Calculated properties

rev-vdW-DF2 predicts that AlB2-type MnB$_2$ has a DOS within ~0.4 eV of E$_F$ of 0.281 states/eV per atom and a maximum site-projected spin moment of 2.331 Bohr magnetons. As measured, it has an ordered moment of 2.6 μB (for Mn, 77 K). r2SCAN+SOC predicts that Cu$_3$SrBa$_2$O$_6$ (C2/m, No. 12) (remark: doubtful: the average over energy may be far from the value at the Fermi level itself, and can even change the other way) has a DOS within ~0.4 eV of E$_F$ of 0.199 states/eV per atom. r2SCAN+D3(BJ) predicts that V$_3$Hf$_3$C$_5$N (P4/mmm, No. 123) has a DOS within ~0.4 eV of E$_F$ of 0.421 states/eV per atom and a maximum site-projected spin moment of 1.355 Bohr magnetons. r²SCAN predicts that PtPd$_2$Rh$_3$La$_3$Ca$_3$ (C2, No. 5) has a DOS within ~0.4 eV of E$_F$ of 0.342 states/eV per atom, an ω$_{max}$(Γ) of the simulation cell of 190.9 cm^-1 and a ΔH$_{mix}$ relative to CaLaRhPt (Amm2) and CaLaRhPd (Amm2) of -1.260 meV per atom. rVV10 predicts that VWSe$_3$Te (P3m1, No. 156) (at the lattice parameters of WMoSe$_3$Te) has a DOS within ~0.4 eV of E$_F$ of 0.338 states/eV per atom, a spin polarization around the Fermi energy of -21.96 % and a maximum site-projected spin moment of 0.937 Bohr magnetons. HSEsol predicts that Ta$_6$C$_5$ (C2/m, No. 12) has a DOS within ~0.4 eV of E$_F$ of 0.266 states/eV per atom. HSE06 predicts that LaAgPt2Zn2 (Cccm) has a DOS within ~0.4 eV of E$_F$ of 0.369 states/eV per atom. r²SCAN predicts that Cu$_2$Ag$_2$Ti$_3$Zr (I4mm, No. 107) has a DOS within ~0.4 eV of E$_F$ of 0.577 states/eV per atom, an ω$_{max}$(Γ) of the simulation cell of 285.2 cm^-1 and a ΔH$_{mix}$ relative to Ti$_2$AgCu (P4mm) and Zr$_2$AgCu (P4mm) of 18.82 meV per atom. LDA gives Al$_6$Rh$_3$Ni (Amm2, No. 38) a DOS within ~0.4 eV of E$_F$ of 0.419 states/eV per atom. r2SCAN+rVV10 gives Zr$_3$Te$_2$S$_2$Se$_2$ (Cm, No. 8) a DOS within ~0.4 eV of E$_F$ of 0.191 states/eV per atom and an ω$_{max}$(Γ) of the simulation cell of 299.6 cm^-1. PBEsol gives Ca4Zn4SiGe3 (Imm2) a DOS within ~0.4 eV of E$_F$ of 0.252 states/eV per atom, a G$_{VRH}$ of 43.73 GPa, a Young's modulus E in the Hill approximation of 104.1 GPa, an ω$_{max}$(Γ) of the simulation cell of 320.8 cm^-1, a ΔH$_{mix}$ relative to CaZnSi (P63/mmc) and CaZnGe (P63/mmc) of 0.321 meV per atom and a Hill-averaged Poisson ratio of 0.191. AM05 gives Cu$_2$Mg$_2$Ba (Fmmm, No. 69) a DOS within ~0.4 eV of E$_F$ of 0.565 states/eV per atom.